[r2SCAN+rVV10] (10-10) surface of fluorinated wurtzite-type ZnO, 11.9 F atoms/nm², ligand transfer F* + Sn(CH3)4 → CH3* + SnF(CH3)3, which hands CH3 to a top Zn atom (originally bonded to 4 F and 1 O), 1.34 nm² cell (remark: not checked against measurements; the surface is metastable, as it has a lower form): pre-reaction adsorption energy, negative for a bound state = -0.54 eV, E_rxn, isolated reactants to isolated products = 0.45 eV, energy of the adsorbed product state with respect to the separated reactants = -0.56 eV, reaction energy of the product desorption step = 1.01 eV, ΔE_rxn (separated reactants → separated products, lowest-energy surface configuration found) = 0.27 eV
[DFT (PBEsol)] niobium nitride (NbN) (Fm-3m), under a constant hydrostatic pressure of 4 GPa, in tension along [111], other stresses relaxed, stress and strain counted from the hydrostatic state (remark: not checked against measurements; in r2SCAN the structure is unstable, or nearly so, even before it's strained; another distortion may set in much earlier; earlier instabilities weren't tested): ideal tensile strength (first maximum of the true stress) = 107.4 GPa, nominal tensile strain at the stress maximum = 52.5 %
[DD-PBE0 on HSE06 geometries] magnesium oxide (MgO), substitutional lithium on the magnesium site next to substitutional nitrogen on the oxygen site, charge +1, spin 1/2, about C1 symmetry, nucleus: Li with 1 N at 1.90 Å and 5 O at 1.92 to 2.30 Å, part of the defect, 1.9 Å from the atom with the most spin (remark: this charge is never the stable one): a_iso(⁷Li) = -2.50 MHz, lithium-7 axial hyperfine parameter (A∥ − a_iso)/2 = 2.68 MHz, nuclear quadrupole coupling constant of lithium-7 = 0.18 MHz, net unpaired spin inside the atomic Voronoi polyhedron = -0.003 electrons
[r2SCAN+rVV10 with HSE06 band edges] indium aluminum arsenide (In3AlAs4) (P-43m), substitutional niobium on the indium site, an ordered alloy, in the growth that favours it most, with chemical potentials relative to the elements of -0.91 eV for Nb and 0 eV for In (remark: not checked against measurements): ΔE_f(q = +2) with the Fermi energy at the VBM = 1.59 eV, ΔE_f(q = +1) with the Fermi energy at the VBM = 1.74 eV, ΔE_f(q = 0) with the Fermi energy at the VBM = 2.35 eV, ΔE_f(q = -1) with the Fermi energy at the VBM = 4.20 eV, formation energy with the Fermi level at midgap = 2.26 eV
[PBEsol ΔSCF on r2SCAN+rVV10 geometries] aminated (001) surface of monoclinic HfO2 with 3.8 bridging NH2 and 3.8 bridging OH groups per nm², O atom (in CO2; bonded to C, and to Hf of the surface) of reacted CO2 (turned into CH2NO2 (with NH2 from the slab, on Hf)), coverage 0.95 per nm² (remark: its lab check passed, but had no case like this; the surface is metastable, as it has a lower form; other products may be lower): O 1s binding energy (referenced to the vacuum level of the adsorbate-free surface, calibrated to one measured line) = 536.45 eV, XPS chemical shift of O 1s from the substrate component = 1.64 eV
[HSE06 ΔSCF] SiO2-on-Si3N4 structure, N atom (bonded to 3 Si at 1.66 to 1.80 Å; 2.6 Å from the defect's centre; 4.0 Å into the amorphous Si3N4 from the interface) at interstitial O (charge -2; 3.2 Å into the amorphous Si3N4 from the interface) in a stack (remark: atoms' shifts narrowly missed their lab check; one small model of the interface; not converged with the cell's size): core-level shift (CLS) of N 1s from its mean binding energy inside the pristine (defect-free) amorphous Si3N4 = -1.34 eV
[HSE06-D3(BJ)//r2SCAN+rVV10] surface-fluorinated α-Al2O3(0001), 15.3 F nm⁻², ligand transfer F* + TaCl5 → Cl* + TaFCl4, which hands Cl to a top Al atom (originally bonded to 3 O and 3 F), 1.37 nm² cell (remark: not checked against measurements; a surface atom is also pulled from its site; the product has a lower form): E_rxn, isolated reactants to isolated products = 2.51 eV, reaction energy of the product desorption step = 0.88 eV
[LAK on r2SCAN geometries] a-In–Ga–Zn–O with cation ratio In:Ga:Zn = 2:3:1, O atom (bonded to 3 In and 1 Ga at 1.99 to 2.30 Å), defect-free, quenched sample 5 (remark: such values missed their lab check; a learned potential made the glass; the sign means little, as η is near 1): ¹⁷O C_Q = 1.95 MHz